With HSE06, we obtain for the complex formed by F substituting for O and Cl substituting for O in monoclinic ZrO2 (charge +1, spin 1/2, on the O site with 3 Zr at a mean 2.09 Å and the O site with 3 Zr at a mean 2.09 Å, about C1 symmetry, nucleus: Cl with 3 Zr at 2.45 to 2.64 Å, 1 F at 2.61 Å and 3 O at 2.69 to 2.79 Å, part of the defect, 2.45 Å from the atom with the most spin) (remark: the isotropic part lacks core polarization; in a test radical the isotropic part was over 25% off the all-electron value) an isotropic hyperfine parameter A_iso of chlorine-35 of -2.82 MHz and a b(³⁵Cl) (with A∥ = a + 2b) of 1.00 MHz.